First-principles data

crystal	space group	system	functional	remark	result
tetragonal InPt5Co4	P4/mmm	-	LDA	-	stiffness matrix element C13 198.0 GPa; stiffness matrix element C33 324.1 GPa; stiffness matrix element C44 94.63 GPa; maximum site-projected spin moment 1.796 μB; μ_orb of the most magnetic element 0.082 μB; ν_VRH 0.331
LaFe2Si	P63/mmc	-	r²SCAN	-	stiffness matrix element C13 51.08 GPa; stiffness matrix element C33 133.6 GPa; stiffness matrix element C44 14.92 GPa; maximum site-projected spin moment 2.020 μB; ν_VRH 0.279; speed of sound (longitudinal, polycrystalline) 4.161 km/s
trigonal Al4SrBaO8	P-31m	-	GGA-PBEsol	-	stiffness matrix element C13 57.01 GPa; stiffness matrix element C33 152.5 GPa; stiffness matrix element C44 47.46 GPa; ν_VRH 0.292; speed of sound (longitudinal, polycrystalline) 6.494 km/s; S-wave velocity of the polycrystalline material 3.522 km/s
HfFe4Al8	I4/mmm	at 5 GPa	r²SCAN	-	stiffness matrix element C13 61.29 GPa; stiffness matrix element C33 354.9 GPa; stiffness matrix element C44 83.36 GPa; maximum site-projected spin moment 1.748 μB; ν_VRH 0.223; speed of sound (longitudinal, polycrystalline) 7.150 km/s
rhombohedral TiBaP2	R-3m	-	GGA-PBEsol	-	stiffness matrix element C13 59.67 GPa; stiffness matrix element C33 151.5 GPa; stiffness matrix element C44 60.13 GPa; ν_VRH 0.276; speed of sound (longitudinal, polycrystalline) 5.245 km/s; S-wave velocity of the polycrystalline material 2.915 km/s
trigonal RuNaS2	P-3m1	-	r²SCAN	-	stiffness matrix element C13 39.17 GPa; stiffness matrix element C33 106.3 GPa; stiffness matrix element C44 33.29 GPa; ν_VRH 0.301; speed of sound (longitudinal, polycrystalline) 5.236 km/s; S-wave velocity of the polycrystalline material 2.792 km/s
trigonal AlBN2	P3m1	-	r²SCAN	-	stiffness matrix element C13 114.9 GPa; stiffness matrix element C33 664.9 GPa; stiffness matrix element C44 132.0 GPa; ν_VRH 0.263; HV (empirical estimate) 22.15 GPa; speed of sound (longitudinal, polycrystalline) 11.72 km/s
tetragonal Al2CS	P-4m2	-	GGA-PBEsol	-	stiffness matrix element C13 82.49 GPa; stiffness matrix element C33 188.4 GPa; stiffness matrix element C44 82.25 GPa; ν_VRH 0.263; speed of sound (longitudinal, polycrystalline) 8.774 km/s; S-wave velocity of the polycrystalline material 4.974 km/s
tetragonal Pb4SSe2Te	P4/mmm	-	r²SCAN	-	stiffness matrix element C13 11.95 GPa; stiffness matrix element C33 122.2 GPa; stiffness matrix element C44 15.91 GPa; ν_VRH 0.263; speed of sound (longitudinal, polycrystalline) 3.311 km/s; S-wave velocity of the polycrystalline material 1.877 km/s
MgInAlTe4	I-4	-	GGA-PBEsol	-	stiffness matrix element C13 21.66 GPa; stiffness matrix element C33 41.72 GPa; stiffness matrix element C44 20.95 GPa; ν_VRH 0.268; speed of sound (longitudinal, polycrystalline) 3.114 km/s; S-wave velocity of the polycrystalline material 1.752 km/s
tetragonal LaSb2O4Cl	P4/mmm	-	r²SCAN	-	stiffness matrix element C13 33.54 GPa; stiffness matrix element C33 97.28 GPa; stiffness matrix element C44 9.75 GPa; ν_VRH 0.327; speed of sound (longitudinal, polycrystalline) 4.429 km/s; S-wave velocity of the polycrystalline material 2.245 km/s
tetragonal AgPdZr	I4mm	-	r²SCAN	-	stiffness matrix element C13 100.7 GPa; stiffness matrix element C33 234.0 GPa; stiffness matrix element C44 58.44 GPa; ν_VRH 0.340
hexagonal GaBN2	P-6m2	-	BEEF-vdW	doubtful: it relaxed to a cell whose proportions differ from the given one's by over 8%	stiffness matrix element C13 -0.04 GPa; stiffness matrix element C33 12.02 GPa; stiffness matrix element C44 0.31 GPa; ν_VRH 0.404
IrCo4Ni3	P3m1	-	GGA-PBEsol	-	stiffness matrix element C13 137.8 GPa; stiffness matrix element C33 440.7 GPa; stiffness matrix element C44 98.63 GPa; maximum site-projected spin moment 1.712 μB; ν_VRH 0.296; speed of sound (longitudinal, polycrystalline) 5.976 km/s
rhombohedral LaFAt2	R3m	-	vdW-DF2	-	stiffness matrix element C13 7.04 GPa; stiffness matrix element C33 23.18 GPa; stiffness matrix element C44 3.98 GPa; ν_VRH 0.311
tetragonal Ni12MnFe3	P4/mmm	-	r²SCAN	-	stiffness matrix element C13 161.4 GPa; stiffness matrix element C33 291.8 GPa; stiffness matrix element C44 149.9 GPa; maximum site-projected spin moment 3.662 μB; ν_VRH 0.277; speed of sound (longitudinal, polycrystalline) 6.289 km/s